- AsClTe [Cmc2₁]: r2SCAN+D3(BJ) volume 26.8 Å³/atom
- Al₄CoPt₂ [R3̄m], neutral missing platinum atom, supercell of 28 atoms: r2SCAN density of states within about 0.4 eV of the Fermi level 0.244 states/eV per atom
- CuIn₂LiS₄ [I4̄], zinc dopant on a copper site, 1 in every 4 substituted: HSE06 calculated widest gap near the Fermi level 1.736 eV, calculated gap between filled and empty levels 0.000 eV
- Ni2GeO4 [Fd-3m], Rh substituting for Ge, 1 in 4: HSE06 calculated gap between filled and empty levels 1.396 eV, net spin moment of the cell 15 μB, largest spin moment on one atom 1.720 μB